Simulation summary

HSE run on Ir3Rh, (111)-oriented slab, t ≈ 9 Å, outermost Rh atoms replaced with Zr (remark: doubtful) finished: D(E) averaged from about 0.2 eV below to about 0.2 eV above EF = 0.639 states/eV per atom